First-principles data

Compound  System  Theory  Remark  Bond length Mo-H [Å]  Shortest bond length Mo-Mo [Å]  Longest bond length Mo-Mo [Å]  Shortest bond length Mo-C (to the adsorbate) [Å]  Longest bond length Mo-C (to the adsorbate) [Å]
clean (110) surface of molybdenum  surface Mo atom (bonded to H and 10 Mo, and to 2 C of the adsorbate; 0.1 Å above the adsorbate-free surface's top heavy atom) beside reacted GaEt3 (split into C4H10Ga (on Mo) and C2H5 (on Mo)), at a coverage of 0.89/nm²  r2SCAN+rVV10  other products may be lower  2.06  2.71  3.16  2.26  2.53